KTi3Mo10S26 (space group P63/m)
functional: r²SCAN
G: 16 GPa
E: 40 GPa

tetragonal Sn$_{2}$Zn$_{3}$Na$_{2}$S$_{8}$ (space group P$\bar{4}$)
functional: the study of doping limits (r²SCAN, against HSE06's band edges)
E$_{F}$ − E$_{V}$ at the p-type doping limit: 0.96 eV
n-type doping limit below the CBM: 0.64 eV
doping limit (lesser of n-type and p-type): 0.64 eV

Mg2Cd2Te3Se (space group C2), (30-1) surface
functional: r²SCAN+rVV10
specific surface energy: 0.45 J/m^2

tellurobismuthite (bismuth telluride)
functional: optB86b-vdW
density: 7.66 g/cm³
decomposition energy ΔE$_{d}$ (compound minus competing phases): -55 meV atom⁻¹
measured: density = 7.73 g/cm³ (tetradymite)

rhombohedral Ir$_{3}$ReY$_{2}$(10$\bar{1}$1) (space group R$\bar{3}$m)
functional: r²SCAN
electron work function: 3.02 eV

triclinic W$_{2}$Co$_{2}$Cs$_{4}$N$_{7}$ (space group P$\bar{1}$)
functional: r²SCAN
G: 14 GPa
E: 37 GPa

tetragonal PdHfLi (space group P4/nmm)
functional: r²SCAN
volume: 17.0 Å³/atom

Ca2SeS (space group R-3m)
functional: r²SCAN+rVV10
incompressibility: 58 GPa

Na4(BH4)3Br (space group P2/c)
functional: r²SCAN+rVV10
net magnetization: 0.00 μB per atom

orthorhombic B$_{3}$ON$_{2}$F (space group Pnma)
functional: r²SCAN+D4
net magnetization: 0.00 μB per atom

orthorhombic LiMgGeO$_{5}$B (space group Pbam)
functional: r²SCAN+rVV10
decomposition energy ΔE$_{d}$ (compound minus competing phases): 3 meV atom⁻¹

cubic GaMn$_{3}$B (space group Pm$\bar{3}$m)
functional: r²SCAN
net magnetization: 1.94 μB per atom

trigonal WGa$_{2}$Ba$_{3}$O$_{9}$ (space group P$\bar{3}$m1)
functional: r²SCAN
theoretical smallest valence-to-conduction band separation at the same k-point: 3.04 eV

orthorhombic TaSi$_{4}$ (space group C222)
functional: r²SCAN
volume: 14.9 Å³/atom

rhombohedral SnSbTeSI (space group R$\bar{3}$m)
functional: r²SCAN+rVV10
enthalpy of formation: -0.33 eV atom⁻¹

cubic Ni$_{12}$Ti$_{3}$Sc (space group Im$\bar{3}$m)
functional: r²SCAN
net magnetization: 0.00 μB per atom